First-principles data

Crystal; System; Method; Remark; Result
conversion of adsorbed CH3CH2OH to adsorbed CH3CH2O plus adsorbed hydrogen on Ru(0001) covered beforehand by 2.9 TMM per nm²; 1.02 nm² cell, tmm: trimethylenemethane; r2SCAN+rVV10//rev-vdW-DF2; not checked against measurements; reaction energy (each species adsorbed separately) -0.64 eV
Langmuir–Hinshelwood step Si2H6* + Cl* → SiH3SiH2* + HCl* on Cl-precovered (9.0 Cl per nm²), Si-terminated CoSi2(111); surface cell area 1.12 nm²; r2SCAN+rVV10//rev-vdW-DF2; "not checked against measurements; the surface itself rearranges; the layer rearranges into a higher form than its reference, and a lower one may exist; an adsorbed state may be short-lived; may include a further rebuilding of the surface"; reaction energy (each species adsorbed separately) 0.14 eV
reaction N2H4* → 2 NH2* on Rh(211) precovered with 1.7 hfac per nm²; 1.78 nm² cell, hfac: hexafluoroacetylacetonate; RPBE//rev-vdW-DF2; "not checked against measurements; the layer rearranges into a higher form than its reference, and a lower one may exist; the layer has a lower arrangement that the search missed; the search may have missed a lower arrangement of the layer"; reaction energy (each species adsorbed separately) -2.23 eV
H-passivated diamond(111), one H on each top C atom; etch step F2(g) → 2 F (near the surface, with no covalent bond to it), with none of the surface's bonds parted, where those two aren't free atoms, but lie 2.0 Å apart as the molecule's anion (the first reaction of F2 near the C-C back bond of (*C)3CH), 0.88 nm² surface cell; HSE06-D3(BJ)//r2SCAN+rVV10; "not checked against measurements; a state is metallic, and so sensitive to the k-mesh; its electronic state is in doubt; the gas has taken charge in one state, which semilocal DFT tends to put too low"; reaction energy (from the separated reactants to the product) -0.41 eV
pristine InP(110) surface; "reaction Si2Cl6 → SiCl3* + SiCl3* (dissociative adsorption; SiCl3 = trichlorosilyl), 1.47 nm² surface cell"; HSE06-D3(BJ)//r2SCAN+rVV10; not checked against measurements; reaction energy (from the separated reactants to the product) -2.11 eV
reaction W((CH3)3CN)2(N(CH3)2)2* → W((CH3)3CN)(N(CH3)2)2* + (CH3)3CN* on W(110); -; RPBE//rev-vdW-DF2; this method puts whole depositions too far uphill; reaction energy (each species adsorbed separately) -2.04 eV
bare anatase TiO2(001); etch step HF(g) → F (on 1 Ti) + H (on 1 O), with the surface's Ti-O parted (HF splitting its H-F bond, starting over Ti and O), 1.28 nm² cell; HSE06-D3(BJ)//r2SCAN+rVV10; "not checked against measurements; the surface is metastable, as it has a lower form"; reaction energy (from the separated reactants to the product) -2.69 eV
non-crystalline SiCN hydrogenated to 21 at.% H (cell formula Si46N32C26H28); reaction Si-N + H2 → Si-H + H-N of one molecule with one Si-N bond, lowest obtained in a survey of bonds of the same type; r2SCAN+rVV10; "this method missed its lab check on reaction energies; the glass is a bond-switching model; this glass's gap and easiest reactions may be those of defects"; reaction energy (from the free gas and the empty glass, negative if favourable) -0.89 eV
(0001) surface of β-Si3N4 with 6.0 NH2 nm⁻² and 6.0 NH nm⁻²; "etch step (*N)HfF3 + HCl(g) → *NH + HfClF3(g) (HCl breaking the last Hf-N back bond; once the site has reacted with 2 HF; Hf in place of the reacting Si atom; the site also has a dative bond to *NH2), 1.50 nm² surface cell"; r2SCAN+rVV10; not checked against measurements; "reaction energy (from the separated reactants to the separated products) 0.67 eV; reaction energy (from the separated reactants to the adsorbed products, before desorption) -1.60 eV; desorption energy of the gaseous product 2.27 eV"
amorphous-phase GeSe2; reaction Se-Se + HBr → Se-Br + H-Se of one molecule with one Se-Se bond, averaged over 3 representative bonds; r2SCAN on r2SCAN+rVV10 geometries; "the same calculation in r2SCAN+rVV10 missed its lab check on reaction energies; a learned potential made the glass; many such bonds gave no path; at some sites the attacked bond doesn't fully break; at some sites it includes a lasting rearrangement of the glass"; reaction energy (from the free gas and the empty glass, negative if favourable) 0.58 eV
hydroxylated m-ZrO2(-111) with 4.5 bridging OH per nm²; "reaction O-H* + (O)2Zr(NEtMe)2* → (O)3Zr(NEtMe)* + HNEtMe (later ligand exchange; following O-H* + Zr(NEtMe)4 → O-Zr(NEtMe)3* + HNEtMe and then O-H* + O-Zr(NEtMe)3* → (O)2Zr(NEtMe)2* + HNEtMe; the grafted Zr is bonded to four O of the surface), 1.33 nm² supercell"; rev-vdW-DF2//r2SCAN+rVV10; "not checked against measurements; may be largely strain; the initial surface has a lower form"; "reaction energy (to the separated products) 1.32 eV; reaction energy (to the adsorbed products, before desorption) -0.11 eV"
(2×1)-reconstructed Si(100) surface with each dimer atom capped by a single F; "etch step (*Si)SnF3 → *SiF + SnF2(g) (SnF2 leaving; once the site has reacted with 2 F2; Sn in place of the reacting Si atom), 1.18 nm² surface cell"; RPBE//r2SCAN+rVV10; "r2SCAN+rVV10 missed its lab check on desorption; may include the relief of strain in an etched pit"; "reaction energy (to the separated products) -1.12 eV; desorption energy of the gaseous product 0.13 eV"
otherwise unpassivated AlSb(110) surface; "reaction C(CH3)3* → H* + CH2C(CH3)2(g) (β-hydride elimination; the group's β H atom goes to a surface Sb atom that is bonded to its site) at two bonded surface atoms (Al-C(CH3)3 and bare Sb), 1.61 nm² surface cell"; rev-vdW-DF2//r2SCAN+rVV10; not checked against measurements; "reaction energy (to the separated products) 1.54 eV; reaction energy (to the adsorbed products, before desorption) 1.31 eV; desorption energy of the gaseous product 0.23 eV"
surface decomposition of CH3C(CH3)N* to CH3CCH3* + N* on the Al termination of Ni2Al3(10-11); -; r2SCAN+rVV10//rev-vdW-DF2; not checked against measurements; reaction energy (each species adsorbed separately) -0.92 eV
otherwise clean AlN(11-20); "reaction H2O(g) + C2H5* → OH* + C2H6(g) (exchange with a surface group; the molecule's H atom bonds to the surface group's C atom, and the rest of the molecule stays on the surface) at a surface Al atom, a neighbouring N bears H, 1.07 nm² cell"; r2SCAN+rVV10; not checked against measurements; reaction energy (from the separated reactants to the separated products) -1.65 eV
reaction Al(CH3)F* → Al(CH3)* + F* on Al-terminated D023-ZrAl3(110); -; RPBE//rev-vdW-DF2; this method puts whole depositions too far uphill; reaction energy (each species adsorbed separately) 0.15 eV
bare Pt(111); "reaction Co(C5H5)(CO)* → Co(C5H5)* + CO* (further dissociation; following CoCp(CO)2 → Co(C5H5)(CO)* + CO*; the grafted Co is bonded to three Pt of the surface), 1.07 nm² cell"; RPBE//r2SCAN+rVV10; "not checked against measurements; its electronic state is in doubt; the initial surface has a lower form"; reaction energy -0.55 eV
the reaction CH3NC* → CH3N* + C* on Sc/Si-terminated ScSi(010) (axes c < a < b); -; optB88-vdW//rev-vdW-DF2; not checked against measurements; reaction energy (each species adsorbed separately) 0.54 eV
pristine Al(111) surface; "reaction Cl* + H* → HCl (ligand's removal by adsorbed hydrogen; following HCl → Cl* + H*), 1.10 nm² surface cell"; RPBE//r2SCAN+rVV10; not checked against measurements; "reaction energy (to the separated products) 0.70 eV; reaction energy (to the adsorbed products, before desorption) 0.71 eV; desorption energy of the gaseous product -0.01 eV"
reaction Al(CH3)* → Al* + CH3* on Al/Rh-terminated RhAl(110) precovered with 5.9 P per nm²; surface cell area 1.01 nm²; RPBE//rev-vdW-DF2; "this method puts whole depositions too far uphill; the surface itself rearranges"; reaction energy (each species adsorbed separately) 0.14 eV
amorphous SnO2; reaction Sn-O + H2O → Sn-OH + H-O of one molecule with one Sn-O bond, at one 2.05 Å bond picked as typical, with the attacked Sn bonded to 6 O, and the leaving O to 3 Sn at angles of 102° and 130° to the bond; r2SCAN on r2SCAN+rVV10 geometries; "the same calculation in r2SCAN+rVV10 missed its lab check on reaction energies; a learned potential made the glass; other bonds change too; the search is unsure in glasses with a metal; the attacked bond doesn't fully break; includes a lasting rearrangement of the glass"; reaction energy (from the free gas and the empty glass, negative if favourable) 0.67 eV
InP(110) clean surface; reaction Bi (adatom) + P (top layer) → Bi (top layer) + P (adatom) (an adatom's exchange into the top layer), 1.47 nm² surface cell; rev-vdW-DF2//r2SCAN+rVV10; not checked against measurements; "reaction energy 0.69 eV; reaction energy (to the product, at the best site found) 0.58 eV"
the reaction SiH4* → SiH3* + H* on Mo(110) precovered with 6.2 I per nm²; 1.12 nm² cell; optB88-vdW//rev-vdW-DF2; "not checked against measurements; the layer rearranges into a higher form than its reference, and a lower one may exist; it may split as it lands; an adsorbed state may be short-lived"; reaction energy (each species adsorbed separately) -1.06 eV
bond cleavage in adsorbed SiF2N(CH3)2 yielding SiFN(CH3)2* + F* on the Mo/Si termination of tetragonal MoSi2(110); -; r2SCAN+rVV10//rev-vdW-DF2; not checked against measurements; reaction energy (each species adsorbed separately) 0.67 eV
elementary step CH3CH2CHCH2* + * → CH3CHCHCH2* + H* on Ir(100); -; rev-vdW-DF2; not checked against measurements; reaction energy (each species adsorbed separately) -0.62 eV
Si0.5Ge0.5(001)-(2×1) at the Si in-plane lattice parameter (ε = −2.0%), otherwise clean; "reaction SiH2CH3* → SiH2* + CH3* (decomposition of an adsorbed fragment; the group's CH3 moves to a surface Si atom that is two bonds from its site, and its Si atom bonds to a surface Ge atom that is two bonds from its site) at the two atoms of one dimer (Si-SiH2CH3 and Si-H), 2.36 nm² surface cell"; r2SCAN+rVV10; "not checked against measurements; one random arrangement of the alloy; the reference surface relaxed to a lower form"; reaction energy (to the product, at the best site found) -0.54 eV
Nb(110) + 3.3 F nm⁻² (terrace); etch step *NbF + *F → NbF2(g) (the Nb is an adatom, and takes F from the terrace), 1.23 nm² surface cell; rev-vdW-DF2//r2SCAN+rVV10; not checked against measurements; reaction energy (to the adsorbed products, before desorption) -0.43 eV
H transfer from adsorbed SiH2I2 to the surface, leaving adsorbed SiHI2, on Si-terminated C54-TiSi2(111) already bearing 3.7 N(CH3)2 per square nanometer; surface cell area 1.36 nm²; r2SCAN+rVV10//rev-vdW-DF2; "not checked against measurements; it may split as it lands; the layer rearranges into a higher form than its reference, and a lower one may exist"; reaction energy (each species adsorbed separately) -0.46 eV
clean In0.5Ga0.5As(110); etch step Cl2(g) → Cl (on 1 As) + Cl (on 1 Ga) (Cl2 breaking its Cl-Cl bond), 1.46 nm² surface cell; r2SCAN+rVV10; "not checked against measurements; the alloy is an ordered stand-in"; reaction energy (from the separated reactants to the product) -2.89 eV
a-Si2N2O (1.7 NH2 nm⁻², 3.4 OH nm⁻², 3.4 NH nm⁻²); etch step (*NH)2(*O)Si(OH) + HF(g) + NH3(g) → (*NH)(*O)SiF(OH) + *NH2 + NH3(g) (HF breaking the Si-N back bond, with NH3 as the proton's relay), site: Si, initial bonds: O 1.62 Å, O 1.66 Å, N 1.70 Å, N 1.73 Å, bond broken: 1.73 Å, cell area: 1.18 nm²; rev-vdW-DF2//r2SCAN+rVV10; "not checked against measurements; its edge-sharing tetrahedra may be unusually reactive; one patch of a glass that a learned potential made; one site of one small amorphous model; the surface is metastable, as it has a lower form"; "reaction energy (from the separated reactants to the separated products) -1.07 eV; reaction energy (from the separated reactants to the adsorbed products, before desorption) -1.24 eV; desorption energy of the gaseous product 0.17 eV"
CH2N(a) → CH2(a) + N(a) on RuAl(110)-Al/Ru; -; r2SCAN+rVV10//rev-vdW-DF2; "not checked against measurements; the slab's lower magnetic state isn't used"; reaction energy (each species adsorbed separately) -0.14 eV
reaction SiH3CH3* → CH3* + SiH3* on Ni-terminated δ-Ni2Si(100) (axes b < a < c) precovered with 5.7 CO per nm²; surface cell area 1.05 nm²; rev-vdW-DF2; "not checked against measurements; the layer rearranges into a higher form than its reference, and a lower one may exist"; reaction energy (each species adsorbed separately) 0.37 eV